We ran PET-OMat-S (machine-learned potential) on the neutral point defect V_Au (site 2 of 4) in trigonal Au3CuSn4 (P-3m1) (48-atom cell, from the pure elements) and found that its defect formation enthalpy ΔHf is 0.74 eV.

We ran r2SCAN meta-GGA on the neutral point defect Se_Ga (next to 1 Ga and 3 Se) in rhombohedral ordered GaSe0.5S0.5 (R3m) (28-atom cell, from the pure elements) (remark: doubtful: it includes the strain energy of another functional's geometry) and found that its defect formation enthalpy ΔHf is 3.33 eV.

We ran r2SCAN meta-GGA on the neutral point defect S_Se in tetragonal Ba2TaS2Se2 (I4/mmm) (35-atom cell, from the pure elements) and found that its defect formation enthalpy ΔHf is -0.17 eV.

When a neutral C interstitial in HfRh6Sb (P4/mmm) (32-atom cell, from the pure elements) is calculated with optB86b-vdW (remark: doubtful: it includes the strain energy of another functional's geometry), the defect formation enthalpy ΔHf is -0.03 eV.

When a neutral Pt vacancy in CoPtNi2 (P4/mmm) (32-atom cell, from the pure elements) is calculated with SevenNet-0 (machine-learned potential), the defect formation enthalpy ΔHf is 1.96 eV.

When the neutral point defect Cu_Rh (next to 4 Al and 4 Cu) in tetragonal Rh5CuAl4 (P4/mmm) (40-atom cell, from the pure elements) is calculated with r2SCAN meta-GGA, the defect formation enthalpy ΔHf is 0.60 eV.

When a neutral Ga vacancy (next to 7 Ga, 6 Ni and 1 Sc) in ScNi5Ga7 (C2) (26-atom cell, from the pure elements) is calculated with MACE-MPA-0 (machine-learned potential), the defect formation enthalpy ΔHf is 1.31 eV.

We ran mBEEF on the neutral point defect V_Pt (8-fold site) in tetragonal Hf5Pt3 (I4/mcm) (32-atom cell, Hf-rich) (remark: doubtful: it includes the strain energy of another functional's geometry) and found that its defect formation enthalpy ΔHf is 2.45 eV.

When the neutral point defect V_N (next to 1 Mo, 2 Ti and 3 Zr) in triclinic Zr3TiMo2N6 (P-1) (36-atom cell, from the pure elements) is calculated with DFT (PBEsol), the defect formation enthalpy ΔHf is 3.46 eV.

When the neutral point defect Ag_Ni (6-fold site) in tetragonal AgNi5Se8 (I-4m2) (28-atom cell, from the pure elements) is calculated with PET-OMat-S (machine-learned potential), the defect formation enthalpy ΔHf is 1.42 eV.

When the neutral point defect Li_i in tetragonal CuGaSiSe4 (I-4) (35-atom cell, from the pure elements) is calculated with SevenNet-0 (machine-learned potential), the defect formation enthalpy ΔHf is -1.67 eV.

We ran vdW-DF2 on a neutral Ge-on-Ru antisite in LaNiRuGe2 (I-4m2) (25-atom cell, from the pure elements) (remark: doubtful: it includes the strain energy of another functional's geometry) and found that its defect formation enthalpy ΔHf is 1.55 eV.

We ran HSE06 hybrid DFT on the neutral point defect V_As (next to 3 Ga and 1 In) in monoclinic In6GaAs2Sb5 (Cm) (42-atom cell, from the pure elements) (remark: doubtful: it includes the strain energy of another functional's geometry) and found that its defect formation enthalpy ΔHf is 2.27 eV.

When the neutral point defect V_Pb (site 1 of 6) in monoclinic Pb6Cd2SeTe7 (Pm) (32-atom cell, from the pure elements) is calculated with r2SCAN+rVV10, the defect formation enthalpy ΔHf is 2.00 eV.

We ran LAK on the neutral point defect Bi_Te (6-fold site) in monoclinic BiTeO4 (Cc) (24-atom cell, from the pure elements) (remark: doubtful: it includes the strain energy of another functional's geometry) and found that its defect formation enthalpy ΔHf is 3.18 eV.

We ran HSE06 hybrid DFT on the neutral point defect V_N (site 2 of 8) in monoclinic In3GaAl4N8 (Cm) (32-atom cell, from the pure elements) (remark: doubtful: it includes the strain energy of another functional's geometry) and found that its defect formation enthalpy ΔHf is 4.11 eV.

We ran r2SCAN+D3(BJ) on the neutral point defect V_Ge in monoclinic SnHfGe2O7 (C2) (33-atom cell, from the pure elements) and found that its defect formation enthalpy ΔHf is 2.70 eV.

When the neutral point defect O_i in triclinic Hg10SSeTe8 (P1) (40-atom cell, from the pure elements) is calculated with r2SCAN meta-GGA, the defect formation enthalpy ΔHf is -0.57 eV.

We ran AM05 on a neutral Sn vacancy (site 2 of 2) in Pb3Sn2S4Se (Imm2) (30-atom cell, from the pure elements) (remark: doubtful: it includes the strain energy of another functional's geometry) and found that its defect formation enthalpy ΔHf is 1.49 eV.

When the neutral point defect C_i in monoclinic HfTa5C6 (C2/m) (36-atom cell, from the pure elements) is calculated with DFT (PBEsol), the defect formation enthalpy ΔHf is 5.02 eV.

When the neutral point defect H_i in orthorhombic Ta13W3 (Amm2) (32-atom cell, W-rich) is calculated with r2SCAN+D3(BJ), the defect formation enthalpy ΔHf is -0.57 eV.

We ran r2SCAN+D3(BJ)+SOC on the neutral point defect V_Se (site 3 of 5) in monoclinic MgZn5SSe5 (Pm) (24-atom cell, from the pure elements) (remark: doubtful: it includes the strain energy of another functional's geometry) and found that its defect formation enthalpy ΔHf is 4.39 eV.

When the neutral point defect Ne_i in tetragonal CsKNa2Te2 (P4mm) (24-atom cell, from the pure elements) is calculated with SCAN+rVV10 (remark: doubtful: it includes the strain energy of another functional's geometry), the defect formation enthalpy ΔHf is 0.16 eV.

When the neutral point defect V_Zn (site 1 of 2) in monoclinic BeHg3Zn2Te6 (Cm) (36-atom cell, from the pure elements) is calculated with DFT (PBEsol), the defect formation enthalpy ΔHf is 1.70 eV.

We ran vdW-DF2 on a neutral I vacancy (4-fold site) in Na2YAgI6 (R3) (30-atom cell, from the pure elements) (remark: doubtful: it includes the strain energy of another functional's geometry) and found that its defect formation enthalpy ΔHf is 3.00 eV.

When a neutral P vacancy (site 4 of 4) in Ga2AlP2As (P1) (24-atom cell, from the pure elements) is calculated with DFT (PBEsol), the defect formation enthalpy ΔHf is 3.13 eV.

When the neutral point defect V_La in tetragonal MgLa2Sn9 (P4/mmm) (24-atom cell, from the pure elements) is calculated with HSE06 hybrid DFT (remark: doubtful: it includes the strain energy of another functional's geometry), the defect formation enthalpy ΔHf is 2.96 eV.

We ran DFT (PBEsol) on the neutral point defect V_Zn in cubic Y4ZnSe3 (Pm-3m) (32-atom cell, from the pure elements) (remark: doubtful: the k-mesh, or the interpolation on it, may be too coarse) and found that its defect formation enthalpy ΔHf is 1.05 eV.

We ran HSE06 hybrid DFT on the neutral point defect V_In (next to 2 As and 2 Sb) in orthorhombic In2Ga3AsSb4 (Imm2) (30-atom cell, from the pure elements) (remark: doubtful: it includes the strain energy of another functional's geometry) and found that its defect formation enthalpy ΔHf is 3.20 eV.

We ran DFT (PBEsol) on the neutral point defect Vac_O (site 3 of 5) in triclinic MgV4O10 (P-1) (30-atom cell, from the pure elements) and found that its defect formation enthalpy ΔHf is 4.78 eV.

We ran DFT (PBEsol) on the neutral point defect V_Cu in tetragonal Rh3Cu (I4/mmm) (32-atom cell, Cu-rich) and found that its defect formation enthalpy ΔHf is 1.65 eV.

We ran DFT (PBEsol) on the neutral point defect V_La in hexagonal LaNi4Cu (P-6m2) (36-atom cell, from the pure elements) and found that its defect formation enthalpy ΔHf is 4.57 eV.